Compound & Space group & Theory & Result \\
\hline
LuScO2I2 & C2/m, no. 12 & r2SCAN+rVV10 & Sc quadrupolar coupling constant CQ (absolute value) 23.6 MHz; highest nuclear quadrupole resonance frequency of scandium 4.99 MHz \\
Ti2GeN & R-3m, no. 166 & DFT (r2SCAN) & Ge quadrupolar coupling constant CQ (absolute value) 99.4 MHz; highest nuclear quadrupole resonance frequency of germanium 16.6 MHz; EFG tensor eigenvalue Vzz for N 0.38 ×10²¹ V/m²; N-site field-gradient asymmetry parameter 0.00; N quadrupolar coupling constant CQ (absolute value) 0.189 MHz; highest nuclear quadrupole resonance frequency of nitrogen 0.142 MHz \\